AlMe3 adsorbed on amorphous SiO2 with 4.1 OH per nm², non-dissociative adsorption, θ = 0.69 nm⁻²; r2SCAN+rVV10 (remark: one small patch, and a learned potential made the glass; the surface is metastable, as it has a lower form; at best metastable, as a reacted form is lower in r2SCAN+rVV10); shortest bond length between an Al atom of the adsorbate and an O atom of the surface: 1.99 angstrom; largest adsorption-induced change in Al-C bond length: 0.052 angstrom
AlCl3/hydroxylated α-Al2O3(0001), bridging OH density 15.3 nm⁻², non-dissociative adsorption, θ = 0.73 nm⁻²; r2SCAN+rVV10; shortest bond length between an Al atom of the adsorbate and an O atom of the surface: 1.82 angstrom; shortest H-bond distance r(H···Cl), surface O-H donor: 2.19 angstrom; largest adsorption-induced change in Al-Cl bond length: 0.087 angstrom
AlMe3 adsorbed on TiN(111), with a full layer of O in the places of the next N, and H on one O in three, non-dissociative adsorption, θ = 1.08 nm⁻²; vdW-DF2 (remark: an idealized termination); shortest bond length between an Al atom of the adsorbate and an O atom of the surface: 2.01 angstrom